DFT results

At the HSE06 level, LaP (space group Fm-3m) (on the lattice of AmP) shows an average DOS within approximately ±0.2 eV of the Fermi level of 0.070 states/eV per atom. At the r²SCAN level, MnTiSb2 (space group No. 164) shows an E_f of -0.42 eV atom⁻¹. According to r2SCAN+D3(BJ), Nb2Pt2S7Te (space group No. 6) has an E_f of -0.73 eV atom⁻¹. According to PBEsol+SOC, titanium (Ti) (space group No. 223) has a net magnetic moment μ of 0.36 μB per atom. According to PBEsol, Ta5CoSi2 (space group No. 115) has an average DOS within approximately ±0.2 eV of the Fermi level of 0.668 states/eV per atom, an arithmetic mean of the Voigt and Reuss shear moduli of 86.03 GPa, an E_Hill of 227.7 GPa, a C11 of 382.0 GPa, a C12 of 128.1 GPa and a C13 of 117.2 GPa. At the r²SCAN level, WMoPd4 (space group No. 123) (sheared by +3% between the [001] and [110] axes) shows an average DOS within approximately ±0.2 eV of the Fermi level of 0.718 states/eV per atom, an E_strain of 4.762 meV per atom and a shear component of the stress tensor of 3.380 GPa. According to PET-OMat-S (machine-learned potential), Mn5Fe2Pt7 (space group No. 123) (remark: not the ground state) has an E_f of -0.28 eV atom⁻¹. At the r²SCAN level, LiZrPdAl (space group No. 215) shows a cell volume per atom of 16.1 Å³/atom.